Formula, Symmetry, Case, Theory, Surface energy σ [J/m2]
ordered CuS0.5Te0.5, "I-42d, No. 122", "(110) facet, slab thickness = 7.7 Å", DFT-PBEsol, 0.45